| Formula | Case | Theory | Remark | Maximum C-F bond length within the adsorbate [angstrom] |
|---|---|---|---|---|
| Ir(hfac)(CO)2 adsorbed on Ir(211) precovered with 7.7 NH per nm² | 1.82 nm² cell, hfac: hexafluoroacetylacetonate | rev-vdW-DF2 | an adsorbed state may be short-lived; it may split as it lands | 1.37 |